First-principles data

r2SCAN + T-matrix and Boltzmann transport gives zinc on the silicon site in 3C-CSi (space group F-43m, cubic) (neutral, 2 unpaired electrons, 1e20 defects/cm³, 300 K, relaxation-time approximation) (remark: this method missed its lab check; leaves out scattering by the defect's spin or reorientation; may not be converged in the phonon mesh; rough, as its spin state depends on the k-points) a frequency below which phonons contribute 50% of κL of 1.9 THz and a phonon mean free path at 50% cumulative thermal conductivity of 2700 nm.